First-principles data

strontium stannate (No. 74) / SevenNet-l3i5 (machine-learned potential) / formation energy per atom -2.21 eV/atom